We ran LDA on BeCu2SiS4 (Ama2) and found that its E_f is -0.73 eV atom⁻¹.